Mn on C's site in C (Fd-3m) (charge 0, spin 1/2, about D2d symmetry, nucleus: Mn with 12 C at 1.76 to 2.57 Å, part of the defect and with the most spin) was studied in HSE06 (remark: not checked against measurements), where its nuclear quadrupole coupling constant of ⁵⁵Mn equals 80.2 MHz and its ηQ equals 0.00.

Within binary-encounter-Bethe (BEB) theory on G0W0 levels//ωB97X-D3(BJ), gaseous BCl3(PH3) (name: trichloro(phosphine)boron) (remark: not checked against measurements) is found to have an electron-impact ionisation rate coefficient for Maxwellian electrons at kT = 2 eV of 4e-16 m³/s, an electron-impact ionisation rate coefficient for Maxwellian electrons at kT = 3 eV of 3.6e-15 m³/s, an electron-impact ionisation rate coefficient for Maxwellian electrons at kT = 5 eV of 2.4e-14 m³/s and an electron-impact ionisation rate coefficient for Maxwellian electrons at kT = 10 eV of 1.3e-13 m³/s.

the intermediate of Si-Si bond oxidation by HO2⁻ in water, computed on the SiH(SiH3)2-SiH3 cluster model of silicon (6 further explicit waters, etchant at 1 mol/L, multistep oxidation; at this point: with the bond whole) was studied in ωB97M-V/SMD//B3LYP-D4, where its WBI(Si–Si_leaving) equals 0.94, its central Si atomic charge (IAO) equals -0.03 e and its leaving Si atom charge (IAO) equals 0.54 e.

An O atom (bonded to 1 In and 2 Ga at 1.83 to 2.07 Å) in a-InGaO (In:Ga = 1:5) (no defects, quench #6) was studied in r²SCAN with semicore states (remark: such values missed their lab check; a learned potential made the glass), where its ¹⁷O C_Q equals 4.58 MHz.

a shorted thin-film capacitor of wurtzite-structured Zn0.67Mg0.33O(0001) with Ir-terminated IrAl(001) as top and bottom electrodes (t = 8 cation layers, ordered zigzag chains of minority cations, IrAl (CsCl type) strained to film, monodomain, abrupt interfaces) was studied in PBEsol with a finer k-mesh on r²SCAN+rVV10 geometries (remark: the same calculation in HSE06 missed its lab check; the electrode is strained by up to 6.2%; a band edge is near the Fermi level in r2SCAN+rVV10, so carriers may spill into the film), where its electron barrier Φe at the interface with negative bound polarization charge equals -0.27 eV, its electron barrier Φe at the interface with positive bound polarization charge equals 0.47 eV, its EF − EV at the interface that the polarisation points away from equals 1.88 eV and its φBp at the interface where P points from the film into the electrode equals 1.14 eV.

the reaction SiCl3* → SiCl2* + Cl* on Si-terminated HfSi(210) (axes b < c < a) was studied in RPBE//rev-vdW-DF2 (remark: not checked against measurements), where its ΔE_rxn (species adsorbed separately) equals -0.27 eV.

Within TASK, V_Ga close to the interface of amorphous SiO2 deposited on amorphous InGaZnO4 (2.6 Å from interface 1 on the amorphous InGaZnO4 side) (remark: one site in one model; one charge is only metastable; the glass itself may hold the carrier; the defect moves or rebonds away from this site; includes a wider rearrangement of the stack; an unsure charge correction; the same calculation in HSE06 missed its lab check) is found to have an E(+3/+2) − EV, with EV of amorphous InGaZnO4 of -0.34 eV.

Within r2SCAN, Pb on Ti's site in tetragonal BaTiO3 (P4mm) (remark: the perfect host is probably unstable at 0 K; this charge state isn't settled) is found to have a nearest-neighbour Pb–O distance, charge state +1 of 2.11 Å and a displacement of Pb from the lattice site in charge state +1 of 0.09 Å.

the transition state of the gas-phase ligand exchange Co(Me-amd)2 + SiH2Cl2 → Co(Me-amd)Cl + SiH2ClN(C(CH3)(NCH3))(CH3) (quartet path, step 2 of 2; Me-amd: N,N'-dimethylacetamidinate) was studied in ωB97X-D3(BJ), where its unsigned imaginary frequency νi equals 93 cm^-1, its Co···Si separation in the additional bonding contact between the reactants equals 2.81 Å, its Mayer bond order of the extra cobalt–silicon bond connecting the two reactant fragments equals 0.14, its Co···H separation in the additional bonding contact between the reactants equals 2.04 Å, its Mayer bond order of the extra cobalt–hydrogen bond connecting the two reactant fragments equals 0.15 and its Hirshfeld charge of the first reactant fragment equals 0.21 e.

Within RPBE//rev-vdW-DF2, RhCl(CO)2* dissociation into RhCl(CO)* and CO* on B-precovered Rh(211) (10.3 B/nm²) (cell cross-section 1.07 nm^2) is found to have a transition-state energy referenced to the vapour-phase reactant of -2.31 eV and a change in apparent activation energy relative to the clean surface, both measured from the gas phase of 0.31 eV.

Within HSE06 ΔSCF on r²SCAN+rVV10 geometries, a C atom (bonded to 2 H, C and Al; one of 3 alike) of intact adsorbed AlEt3 on dimerized Si(100) (2×1) fully covered by NH2/H pairs, one per dimer, with the NH2 groups in line along one side of the row (at a coverage of 0.85/nm²) (remark: not checked against measurements) is found to have a ΔBE(C 1s) vs. C bonded to 2 H, C and Al in AlEt3(g) of -2.11 eV.

Within r2SCAN, the 102 O atoms in amorphous In-Ga-Zn-O (In:Ga:Zn = 2:3:1) (no defects, quench #8) (remark: not checked against measurements; a learned potential made the glass) is found to have a standard deviation of per-atom O 1s binding-energy shifts in the initial-state approximation of 0.38 eV, a min. O 1s ΔEB (initial state, vs. mean) of -0.98 eV and a maximum initial-state O 1s binding-energy shift relative to the mean over these atoms of 0.98 eV.